First-principles data

hybrid DFT (HSE06) gives a complex of Nb replacing Zr and a native O interstitial in monoclinic zirconium oxide (charge -2, spin 1/2, about C1 symmetry, nucleus: Zr with 7 O at 2.05 to 2.38 Å, 3.42 Å from the atom with the most spin) (remark: hardly checked against measurements for such a metal; the isotropic part lacks core polarization) a Zr-91 spin-dipolar hyperfine constant A_dip (A∥ = A_iso + 2A_dip) of 0.45 MHz.